Simulation summary

interstitial O near the interface of amorphous SiO2 on amorphous InGaZnO4, 6.2 Å into the amorphous InGaZnO4 from interface 2, bonded to 1 In + 1 O + 1 Zn at charge +2, bonded to 2 Ga + 1 In + 1 Zn at charge -2 by HSE06 (remark: one site in one model; the glass itself may hold the carrier; includes a wider rearrangement of the stack; the defect moves or rebonds away from this site; not converged with the cell's size; its depth differs with its charge; this method missed its lab check) → Et − Ev (0/-2), a-InGaZnO₄ 1.94 eV, (0/-2) charge transition level below the CBM of amorphous InGaZnO₄ 0.68 eV, Et − Ev (0/-2), a-SiO₂ 3.12 eV, (0/-2) charge transition level below the CBM of amorphous SiO₂ 4.35 eV
N replacing O, plus added F, near the interface of an amorphous Al₂O₃ layer on amorphous InGaZnO₄, at a depth of 6.5 Å in amorphous InGaZnO₄ from interface 1 by HSE06 (remark: one site in one model; a metastable level; the glass itself may hold the carrier; includes a wider rearrangement of the stack; this method missed its lab check) → Et − Ev (+2/+1), a-InGaZnO₄ 1.98 eV, Et − Ev (+1/0), a-InGaZnO₄ 2.07 eV
an O vacancy near the interface of amorphous HfO2 on amorphous InGaZnO4, 4.1 Å into the amorphous InGaZnO4 from interface 2, at a site bonded to 1 Ga + 3 In by TASK (remark: one site in one model; one charge is only metastable; the glass itself may hold the carrier; the defect moves or rebonds away from this site; a nearby site is lower; a lower state of another sort isn't counted; a lower structure may be missing; the same calculation in HSE06 missed its lab check) → Et − Ev (+2/+1), a-InGaZnO₄ 2.99 eV